Calculated properties

At the GFN1-xTB (tight binding) level, AlIn3NP3 [No. 8] (remark: without LO-TO splitting) shows an ω_max(Γ) of 525 cm^-1.
At the MACE-MPA-0 (machine-learned potential) level, YNi3Cu2 [No. 191] (+1.5% biaxial strain in the (0001) plane, other dimensions held) (remark: without LO-TO splitting) shows an ω_max(Γ) of 269 cm^-1.
At the r2SCAN meta-GGA level, Nb5Mo3 [No. 123] (at 4.5 GPa) (remark: without LO-TO splitting) shows an ω_max(Γ) of 260 cm^-1.
At the DFT (PBEsol) level, RhRu [No. 221] (remark: without LO-TO splitting) shows an ω_max(Γ) of 173 cm^-1.